* atomic P on the Mo/Si-terminated tetragonal MoSi2(110) surface, 1.9 P atoms/nm², most stable site: rev-vdW-DF2 vibrational frequency of P in the fixed host (lowest of three modes) 96 cm⁻¹, vibrational frequency of P in the fixed host (middle of three modes) 253 cm⁻¹, vibrational frequency of P in the fixed host (highest of three modes) 366 cm⁻¹